Computed values

Within PBEsol+DMFT, the Pd-Pt-Ni-Cu compound Pd₂Pt₂NiCu₃ (P4mm) (superlattice with a 1 + 1 repeat) is found to have a largest lasting moment of a d shell in the paramagnet of 0.498 μB, a largest instantaneous moment of a d shell of 1.062 μB and a mass enhancement of the quasiparticles of 1.465.
Within RPA@PBEsol, CoNi (P4/nmm) (remark: doubtful: it includes the strain energy of another functional's geometry) is found to have a formation energy of -0.03 eV per atom.
Within HSE, the holmium cesium sulfide HoCsS₂ (R-3m) (remark: not the ground state) is found to have a magnetic moment of 1.00 μB per atom.
Within HSE06+D3, Janus SSeSn (superlattice with a 1 + 1 repeat) is found to have a density of 5.091 g/cm³, a mean distance to the nearest neighbour of 2.615 Å, a lattice constant a of 3.731 Å, a lattice constant c of 6.218 Å, a mean distance from Se to its 3 nearest neighbours of 2.671 Å and a mean distance from S to its 3 nearest neighbours of 2.587 Å.
Within r²SCAN, the Co-Ag-Ni-Al compound CoAg₂NiAl₄ (Pmmm) (remark: doubtful: it includes the strain energy of another functional's geometry) is found to have a formation energy of -0.33 eV per atom.
GdGeSiZn₂ (P4/mmm) (superlattice with a 1 + 1 repeat) was studied in MACE-MPA-0 (machine-learned potential), where its formation energy equals -0.38 eV per atom.
Within HSE, the Sr-Mg-Co-Ga compound SrMgCoGa₂ (P4/mmm) is found to have a density of states within about 0.4 eV of the Fermi level of 0.235 states/eV per atom and a spin polarisation near the Fermi level of 48.69 %.
Within HSE, calcium zinc oxysulfide (CaZnOS) (P6₃mc) is found to have a volume of 17.5 Å³ per atom.
Within rMGGAC, oP10-chromium tetraboride is found to have a density of states within about 0.4 eV of the Fermi level of 0.116 states/eV per atom.
Ba3STe2 (P-3m1) was studied in r²SCAN, where its electron effective mass equals 0.41 electron masses.
Within PET-OMAD-S (machine-learned potential), HfTiGe (P4/nmm) is found to have a volume of 17.3 Å³ per atom.
Within rSCAN, the La-Y-Ag compound LaYAg₂ (Fm-3m) (remark: doubtful: it includes the strain energy of another functional's geometry) is found to have a formation energy of -0.29 eV per atom.